Calculated properties

compound  space group  case  method  remark  result
CuPt-type InGaAs2  -  -  PET-MAD-S 1.6 (machine-learned potential)  -  volume 26 Å³/atom
cubic K2SnCl6  Fm-3m  -  PBE+D3(BJ)  -  calculated smallest direct gap 2.446 eV
β-MoGe2  I4/mmm  +1% biaxial strain in the (001) plane, other dimensions held  GGA-PBE  without LO-TO splitting  top optical phonon 244 cm-1
HfV3N4  R-3m  -  PET-MAD-S 1.6 (machine-learned potential)  -  bulk modulus 256 GPa